- amorphous form of InGaZnO4, O atom (bonded to 1 In, 1 Ga and 2 Zn; 2.53 Å from the defect) at interstitial H (charge -1; as H on metal; nearest metals In at 1.8 Å, In at 2.0 Å, Ga at 2.7 Å, Zn at 2.7 Å and Zn at 3.0 Å): DFT-r2SCAN (remark: such values missed their lab check; a learned potential made the glass; usually not the lowest form at this charge; includes a lasting rearrangement of the glass) quadrupole coupling C_Q of ¹⁷O -2.34 MHz, field-gradient asymmetry η 0.83